Simulation summary

At the HSE level, lanthanum cobalt lithium carbide (La$_2$CoLiC) [P4/mmm, tetragonal] shows a density of electronic states g(E) within roughly 0.2 eV on either side of the Fermi level of 0.368 states/eV per atom, a G$_{VRH}$ of 40.77 GPa, a Hill-averaged Young's modulus of 104.4 GPa, an elastic tensor component C$_{11}$ of 163.3 GPa, an elastic tensor component C$_{12}$ of 27.01 GPa and an elastic tensor component C$_{13}$ of 20.76 GPa.
At the BEEF-vdW level, molybdenum cobalt platinum silicide (MoCo$_2$PtSi$_5$) [Cm, monoclinic] (in the MoCo$_2$NiSi$_5$ lattice) shows a density of electronic states g(E) within roughly 0.2 eV on either side of the Fermi level of 0.086 states/eV per atom.
According to r2SCAN+SOC, neptunium osmium silicide (NpOs$_2$Si$_2$) [I4/mmm, tetragonal] has a density of electronic states g(E) within roughly 0.2 eV on either side of the Fermi level of 0.635 states/eV per atom, a largest on-site spin moment of 3.389 μB and a magnitude of the largest atomic orbital magnetic moment of 1.576 μB.
At the r²SCAN level, AuPd3 [Cmmm] shows a density of electronic states g(E) within roughly 0.2 eV on either side of the Fermi level of 1.407 states/eV per atom, an avg. Fermi velocity v$_F$ of 2.767 10⁵ m/s, a G$_{VRH}$ of 37.56 GPa, a Hill-averaged Young's modulus of 105.2 GPa, a polycrystalline Poisson's ratio ν (Hill average) of 0.401 and a polycrystalline longitudinal sound velocity of 4.054 km s⁻¹.